DFT results

* LaAg2Au2 in I4/mmm: r2SCAN bare plasma frequency ωpl 4.73 eV, root mean square (RMS) electron velocity on the Fermi surface 7.05 ×10⁵ m/s, electrical resistivity times electron MFP 16.3 ×10⁻¹⁶ Ω m², minimum unscreened plasma frequency 4.18 eV, maximum plasma frequency 5.67 eV, product of resistivity and electron mean free path along the most favourable axis 11.9 ×10⁻¹⁶ Ω m²
* CuPd2Te6 in P-31m: r²SCAN+rVV10 Bader volume averaged over Cu sites 13.7 Å^3, Bader volume averaged over Pd sites 18.1 Å^3, Bader volume averaged over Te sites 27.7 Å^3
* ScMg2Pd in Cmcm: r2SCAN stiffness coefficient c44 31.8 GPa, stiffness coefficient c55 54.2 GPa, stiffness coefficient c66 27.5 GPa
* LaPr2N3 in Immm: HSE06 (remark: 4f levels left out) theoretical energy gap 0.67 eV
* calcium ferrite-type CaAl2O4 in Pnma: GW (G₀W₀@r²SCAN) theoretical smallest direct band-gap energy Eg,dir 8.36 eV, VBM quasiparticle weight Z 0.81, Z_CBM 0.85
* BiInSn2Te4 in I-4m2: r²SCAN+rVV10 shortest Sn–Te distance 3.15 angstrom, shortest Bi–Te distance 3.16 angstrom, shortest In–Te distance 3.17 angstrom
* SiSeS in Ima2: HSE06 theoretical energy gap 3.21 eV
* LaCuSnS3 in Pnma: r2SCAN energy above the ground-state hull 48 meV atom⁻¹, E_coh 4.58 eV/atom, D_calc 5.19 g/cm3, spin-orbit-corrected formation energy per atom -1.251 eV/atom
* PmPdSb in F-43m: r²SCAN+rVV10 shifted to the HSE06 gap (remark: 4f levels left out) refractive index in the long-wavelength limit 3.92, clamped-ion dielectric permittivity ε(∞) 15.4, optical constant n at 589 nm 4.34, energy at which direct absorption first reaches 1 per micrometre 1.39 eV, theoretical absorption onset energy minus bandgap 0.93 eV, energy at which direct absorption first reaches 10 per micrometre 1.47 eV
* Li2ZnSn in Fm-3m: r2SCAN ħω_p (intraband, unscreened) 7.07 eV, lowest plasmon energy 12.70 eV, plasmonic quality factor −ε1/ε2 at 633 nm 0.30, solar absorptance αs (opaque) 27 %, luminous transmittance of a 10 nm thick film 11 %, average interband ε₂ between 800 and 2500 nm 21
* NbMn4Fe in F-43m: r2SCAN volume 13.3 A^3/atom
* C17H20AlNS in P-1: r²SCAN+rVV10 Al quadrupolar coupling constant CQ (absolute value) 24.0 MHz, highest-frequency Al NQR line 7.15 MHz, EFG Vzz (S) 16.5 ×10²¹ V/m², ηQ(S) 0.67, S quadrupolar coupling constant CQ (absolute value) 27.8 MHz, highest-frequency S NQR line 14.9 MHz
* La3Pd2Zn4 in C2/m: r2SCAN stiffness coefficient c11 78.1 GPa, stiffness coefficient c12 66.3 GPa, stiffness coefficient c13 53.7 GPa, stiffness coefficient c22 108 GPa, stiffness coefficient c23 64.2 GPa, stiffness coefficient c33 86.1 GPa
* CaRh2Sn2 in P4/nmm: r2SCAN shortest Rh–Sn distance 2.59 angstrom, shortest Ca–Sn distance 3.38 angstrom
* C15H15CuNO5 in P21: r²SCAN+rVV10 on-site magnetic moment m_N 0.06 μB, on-site magnetic moment m_Cu 0.67 μB
* FrNpF6 in P-1, neptunium-237 Mössbauer spectra: r2SCAN chemical isomer shift of neptunium with respect to NpAl2 -39 mm/s
* Zr2Fe3Cu in P6_3/mmc: r2SCAN absorption cross section per particle volume (C_abs/V) for a small sphere immersed in water, 400 to 700 nm 12 μm²/μm³, absorption cross section per particle volume (C_abs/V) for a small sphere immersed in water, 700 to 1350 nm 3.4 μm²/μm³
* Ni2TiTe3 in P2_1/m: r²SCAN+rVV10 relative change in magnetic moment per unit volumetric strain, (dM/M)/(dV/V) 4.57, incompressibility K 30.9 GPa
* TlBa2ReN4 in P2_1/m: r²SCAN shifted to the HSE06 gap energy at which direct absorption first reaches 1 per micrometre 3.13 eV, theoretical absorption onset energy minus bandgap 0.39 eV, energy at which direct absorption first reaches 10 per micrometre 3.18 eV, direct absorption coefficient at 589 nm 0.00 per μm, photovoltaic efficiency limit of a 0.5 μm film from direct optical transitions 2.7 %
* NiHfAsO6 in P4_2nm: r²SCAN+U shifted to the HSE06 gap refractive index in the long-wavelength limit 2.68, clamped-ion dielectric permittivity ε(∞) 7.21, optical constant n at 589 nm 2.88, long-wavelength birefringence 0.309, refractive-index anisotropy at 589 nm 0.493, energy at which direct absorption first reaches 1 per micrometre 1.65 eV
* Ga8Ge in Fmmm: r2SCAN Bader volume averaged over Ga sites 17.9 Å^3, Bader volume averaged over Ge sites 20.1 Å^3
* KBeScSe3 in Cmcm: r²SCAN shifted to the HSE06 gap na(589 nm) 2.66, n (E ∥ b, λ = 589 nm) 2.34, refractive index for 589 nm light polarised parallel to the c-axis 2.56
* PdBi in P21/c: r2SCAN stiffness coefficient c11 140 GPa, stiffness coefficient c12 85.4 GPa, stiffness coefficient c13 77.3 GPa, stiffness coefficient c22 133 GPa, stiffness coefficient c23 74.8 GPa, stiffness coefficient c33 138 GPa
* V2Se3 in C2/c: r2SCAN magnetization M 0.80 Bohr magnetons per atom
* CsRb4K3F8 in R-3m: r²SCAN with spin–orbit coupling r2SCAN+SOC band gap 6.12 eV
* Mg5RhAg4 in P4/mmm: r2SCAN formation enthalpy -0.28 eV/atom
* Gd(OH)2Br in P2_1/m: HSE06 theoretical energy gap 5.30 eV
* RbKTeSe4 in Cm: r²SCAN+rVV10 Bader volume averaged over Rb sites 26.6 Å^3, Bader volume averaged over K sites 21.9 Å^3, Bader volume averaged over Te sites 34.2 Å^3, Bader volume averaged over Se sites 33.2 Å^3
* InCmSe2 in R-3m: r²SCAN+rVV10 DOS effective mass md* of the conduction band 1.8 m0, effective conduction band density of states (300 K) 6e+19 per cm³, CB1–CB2 separation within the CBM spin channel 0.18 eV, effective mass (holes) 0.31 m0, density-of-states mass md* for holes 0.35 m0, effective density of states for holes at room temperature 5.2e+18 per cm³
* NaCaVCl6 in P-31c: r²SCAN+U+rVV10 on-site magnetic moment m_V 1.76 μB
* Ba3SrCa2Te6 in C2/m: r²SCAN+rVV10 DOS effective mass md* of the conduction band 0.95 m0, effective conduction band density of states (300 K) 2.3e+19 per cm³, ΔE to next CB 0.44 eV, effective mass (holes) 0.63 m0, density-of-states mass md* for holes 0.68 m0, effective density of states for holes at room temperature 1.4e+19 per cm³
* SrLaAlS4 in P2_1/m: r2SCAN volume 24.8 A^3/atom